First-principles data

DFT (PBEsol) run on AlIn6P3As4 (Cm) finished: lattice constant a = 6.669 Å, lattice constant b = 3.874 Å, lattice constant c = 22.80 Å
DFT (r2SCAN) run on pentatitanium trisilicide (Ti5Si3) (I4/mcm), Ge_Si (10-fold site), site fraction 1/12 finished: lattice constant a = 6.548 Å, lattice constant c = 11.46 Å, mean distance from the doped site to its 10 nearest neighbours = 2.752 Å, change in volume per atom = 0.326 %
DFT (PBEsol) run on Al3N2As (I-4m2), under -0.75% of biaxial strain in the (001) plane (on the ordered crystal's own axes) finished: lattice constant a = 3.395 Å, lattice constant c = 14.24 Å
DFT (r2SCAN) run on Ga2Ti3N (P4132), S_N, site fraction 1/4 finished: lattice constant a = 6.939 Å, mean distance from the doped site to its 6 nearest neighbours = 2.334 Å, change in volume per atom = 4.662 %